DFT results

TaMo2Cr [F-43m, no. 216] | r2SCAN meta-GGA | unscreened Drude plasma frequency ħω_p: 6.40 eV | first (lowest) plasmon energy: 11.16 eV | solar absorptance at zero transmittance: 35 % | visible light transmission (VLT) through a 10 nm film: 14 % | interband ε2 averaged over 800–2500 nm: 42
Cs2CrBrCl5 [Fmm2, no. 42] | r²SCAN+U+rVV10 | shortest Cr–Cl bond length: 2.27 Å | shortest Cr–Br bond length: 2.62 Å | shortest Cs–Cl bond length: 3.45 Å